1. CaMg<sub>4</sub>Hf [P-6m2], yttrium substitutional on calcium, 25% Y doping: GGA-PBE DOS near E<sub>F</sub> (about ±0.4 eV) 1.008 states/eV per atom
2. CoAl<sub>6</sub>, (100) film, ~9 Å thick ({310} of the parent cubic lattice), outermost Al replaced by Ru: r2SCAN+rVV10 (remark: doubtful) DOS near E<sub>F</sub> (about ±0.2 eV) 0.404 states/eV per atom